Simulation summary

HSE06 ΔSCF on r²SCAN geometries run on amorphous mixed oxide of indium, gallium and zinc in the atomic proportions 10:1:1, In atom (with a share of the trapped electrons; neighbours O at 2.07, 2.16, 2.25 and 2.55 Å; nearest metal Ga at 2.57 Å; 5.26 Å from the defect) at interstitial H (charge -1; as a hydroxyl; nearest metals In at 2.6 Å, Ga at 2.7 Å, In at 2.7 Å, In at 3.1 Å and Zn at 3.2 Å) (remark: not checked against measurements; a learned potential made the glass; metals trap two of the electrons, and in HSE06 such forms are almost never as stable as charge +1; includes a lasting rearrangement of the glass; without the cell's charged background, about 0.2 eV higher per unit of positive charge) finished: ΔE_B(In 3d) with respect to the pristine-film In average = -0.23 eV
r²SCAN ΔSCF on r²SCAN+rVV10 geometries run on hydroxylated monoclinic ZrO2(001), with 7.5 bridging OH per nm², surface O atom (bonded to H and 2 Zr; donating an H bond to O; 0.7 Å below the surface's top heavy atom; one of 4 alike) (remark: its lab check passed, but had no case like this) finished: E_B(O 1s) (E_vac = 0, calibrated to one experimental line) = 536.41 eV, oxygen 1s core-electron binding energy shift (ΔCEBE) from the same level in the substrate = 1.38 eV, O 1s CLS in the initial-state approximation, relative to the substrate peak = 0.35 eV, final-state contribution to the O 1s core-level shift relative to the substrate peak = 1.03 eV
r²SCAN+rVV10 run on Pca2_1 Hf0.5Zr0.5O2 (011) slab in vacuum (8 cation layers), polar axis c, Hf and Zr in alternate planes, at -1.5% biaxial strain, with 1 × (OH⁻ added on the positive face and H⁺ added on the negative face) per 36 Å² cell (remark: not checked against measurements; sensitive to the arrangement of H) finished: E_vac at the face with positive polarisation charge referenced to E_vac at the face with negative polarisation charge = 0.92 eV
optB88-vdW//rev-vdW-DF2 run on RuF4(a) → RuF3(a) + F(a) on Al-terminated RuAl(100) predosed to a coverage of 7.4 C atoms/nm², lateral cell area: 1.07 nm² (remark: the same calculation in rev-vdW-DF2 missed its lab check on clean surfaces' barriers; the surface itself rearranges; the layer rearranges into a lower form than its reference; the layer has a lower arrangement that the search missed; the search may have missed a lower arrangement of the layer; further bonds break past the saddle) finished: reverse E_a relative to isolated adsorbed products = 0.57 eV
r²SCAN on HSE06 geometries run on wurtzite ZnO (P63mc), N on O's site next to N on O's site, charge +1, spin 1/2, about C1 symmetry, nucleus: N with 1 N at 1.18 Å and 2 Zn at 2.10 to 2.11 Å, part of the defect, 1.18 Å from the atom with the most spin (remark: this charge is never the stable one) finished: ¹⁴N quadrupole coupling constant e²qQ/h = 4.59 MHz, local spin population from Voronoi analysis = 0.330 electrons
r²SCAN on HSE06 geometries run on m-hafnium oxide, nitrogen substitutional on oxygen next to a nitrogen substitutional on oxygen, charge +1, spin 1/2, on the O site with 3 Hf at a mean 2.08 Å and the O site with 3 Hf at a mean 2.08 Å, about C1 symmetry, nucleus: O with 4 Hf at 2.15 to 2.26 Å, 5.03 Å from the atom with the most spin finished: electric quadrupole interaction constant eQV_zz/h of O-17 = -0.83 MHz, local spin population from Voronoi analysis = 0.008 electrons
transition-state theory on HSE06-D3(BJ)//r²SCAN+rVV10 run on hydrogen-terminated Si(001)-2×1 surface with SB steps in the rebonded configuration, reaction Si3H8(g) + H* → SiH3* + Si2H6(g) (exchange with a surface group; the molecule's Si atom gives one of its own H atoms to the leaving group, and takes the surface's) at a surface Si atom that is rebonded to a step, lateral cell area of 4.73 nm² (remark: not checked against measurements; a lower path may exist) finished: log10 k_ads→TS (k in s⁻¹) at 800 °C = 3.8, log10 k_ads→TS (k in s⁻¹) at 1000 °C = 5.2
transition-state theory on r²SCAN+rVV10 run on pristine Mo(110), reaction [C4H9S]* + GaMe3 → Me* + [C4H9S]GaMe2 (GaMe3 = trimethylgallium) at a full inhibitor layer of butanethiol (bound by BuSH → C4H9S* + ½ H2; 5.9 per nm²), less one molecule per cell,, at a gas pressure of 10 Pa, in a 1.54 nm² simulation cell (remark: not checked against measurements; from a constrained structure, not a true saddle; the top may be a constrained point on the way into the layer; with estimated vibrations) finished: log10 of the net rate per site in s⁻¹ at 150 °C, ignoring competing reactions = -11.3, log10 of the net rate per site in s⁻¹ at 250 °C, ignoring competing reactions = -9.4, log10 of the net rate per site in s⁻¹ at 350 °C, ignoring competing reactions = -8.0
HISS run on 4H-silicon carbide (P6_3mc, hexagonal), tantalum in an interstitial position, net magnetization 1 μB (q = +2), 0 μB (q = +1) (remark: this method missed its lab check) finished: (2+/+) CTL above the VBM = 2.03 eV, (2+/+) CTL below the CBM = 1.65 eV
r²SCAN run on O interstitial in an amorphous In-Ga mixed oxide (In:Ga = 1:2 by moles of metal), at a site where it rests at charge 0 as a peroxide ion, with O bonded to Ga at 1.82 Å, and O bonded to Ga at 1.81 Å, Ga at 2.22 Å (remark: a learned potential made the glass; not checked against measurements, and a related check on crystals missed; a single hole may be bound too weakly; one site in one model; includes a lasting rearrangement of the glass; a lower form of another sort isn't counted; the holes would rather be in the valence band) finished: effective U parameter (correlation energy) = -0.98 eV
r²SCAN run on non-crystalline Ga-Zn oxide of metal composition Ga:Zn = 1:2, Ga atom (neighbours O at 1.85, 1.86 and 1.90 Å; nearest metal Zn at 2.85 Å; 3.9 Å from the defect) with the most spin in its sphere at an O vacancy holding one H (charge 0; as H on metal; the missing O was bonded to 4 Zn; nearest metals Zn at 1.7 Å, Zn at 2.0 Å, Zn at 2.3 Å, Zn at 2.7 Å and Zn at 3.2 Å) (remark: not checked against measurements; a learned potential made the glass; it may ionize in a larger cell; this method's Ga and In couplings were 30 to 70% too small in two measured radicals; the isotropic part lacks core polarization; this form is never the stable one in HSE06) finished: A_iso(⁶⁹Ga) = 2727 MHz, principal ⁶⁹Ga hyperfine coupling constant of smallest magnitude = 2653 MHz, intermediate-magnitude principal value of the ⁶⁹Ga hyperfine tensor = 2655 MHz, largest-magnitude principal value of the ⁶⁹Ga hyperfine tensor = 2874 MHz
r²SCAN on HSE06 geometries run on quartz (silica) (P3_221, trigonal), silver substitutional on silicon, charge 0, spin 1/2, about C2 symmetry, nucleus: O with 1 Si at 1.61 Å and 1 Ag at 1.89 Å, 2.83 Å from the atom with the most spin, mean of 2 alike (remark: HSE06, which gave the structure, may spread the hole too far; in a test radical the isotropic part was over 25% off the all-electron value) finished: isotropic ¹⁷O hyperfine constant A_iso = -10.5 MHz, uniaxial hyperfine constant b of the oxygen-17 nucleus (A∥ = a + 2b) = 7.20 MHz